Calculated properties

Within optB88-vdW//rev-vdW-DF2, cyclo[CH2CH2CH2CHCH] adsorbed on Al-terminated Ni2Al3(10-11) (remark: the same calculation in rev-vdW-DF2 missed its lab check on binding energies) is found to have a harmonic free energy of adsorption at 10 Pa (200 °C) of -0.39 eV, a harmonic free energy of adsorption at 10 Pa (300 °C) of -0.12 eV and a harmonic free energy of adsorption at 10 Pa (400 °C) of 0.15 eV.